Simulation summary

baddeleyite (ZrO2), hydrogen in an interstitial position neighboring a chlorine-on-oxygen substitution (H_i–Cl_O), charge +2, on the O site with 3 Zr at 2.05 to 2.16 Å, atom: Cl with 5 Zr at 2.44 to 3.29 Å and 9 O at 2.64 to 3.08 Å, part of the defect; r²SCAN ΔSCF (remark: such values missed their lab check, which had only other elements); Cl 2p XPS chemical shift vs. Cl on the O site (q = +1): 0.26 eV; initial-state term of ΔEB(Cl 2p) (reference: Cl on the O site, defect charge +1): 0.26 eV; final-state contribution to the Cl 2p core-level shift relative to Cl on the O site in charge state +1: 0.00 eV
diamond cubic Si (Fd-3m), Te on Si's site next to interstitial Cl, charge +1, atom: Cl with 1 Si at 2.07 Å and 1 Te at 2.73 Å, part of the defect; r²SCAN ΔSCF (remark: such values missed their lab check, which had only other elements; one k-point can split like atoms by about 0.3 eV); Cl 2p core-level shift with respect to the chlorine interstitial in the +1 charge state: -1.18 eV; initial-state component of the Cl 2p XPS chemical shift, referenced to the chlorine interstitial in the +1 charge state: -1.24 eV; final-state component of the Cl 2p CLS (vs. Cl_i with q = +1): 0.06 eV
cuprite Cu2O, oxygen vacancy neighboring a chlorine-on-oxygen substitution (VO–ClO), charge +1, atom: Cl with 4 Cu at 2.14 to 2.28 Å, part of the defect; PBEsol ΔSCF on r²SCAN geometries (remark: such values missed their lab check, which had only other elements); Cl 2p XPS chemical shift vs. Cl on the O site (q = +1): -0.35 eV
alpha-Al2O3, nitrogen-on-oxygen substitution neighboring a chlorine-on-oxygen substitution (NO–ClO), charge +2, atom: Cl with 1 N at 1.80 Å and 3 Al at 2.14 to 2.30 Å, part of the defect; PBEsol ΔSCF on r²SCAN geometries (remark: such values missed their lab check, which had only other elements; less sure, as charge may have moved towards the hole); Cl 2p XPS chemical shift vs. Cl on the O site (q = +1): 1.81 eV